First-principles data

3C-SiC, point defect Rh_{C}, q = +1, n_def = 1 × 10²⁰ cm⁻³, no scattering by free carriers
functional: PBEsol (partly with r²SCAN force constants) + T-matrix and Boltzmann transport
remark: the same calculation in r2SCAN missed its lab check on dopants that give free carriers; may not be converged in the phonon mesh; from a small supercell, whose images affect the defect strongly
phonon thermal conductivity at 300 K with the defect's mass mismatch but unchanged force constants: 189 W m-1 K-1